Simulation summary

Crystal  Space group  Functional  Result
Al₂O  No. 225  r2SCAN meta-GGA  magnetic moment per atom 0.3 μB per atom
CoFe₃YSb₁₂  No. 148  r2SCAN meta-GGA  crystallographic density Dx 7.81 g/cm^3; signed distance to the hull of all other phases (positive above) 84 meV atom⁻¹; cohesive energy per atom 3.25 eV per atom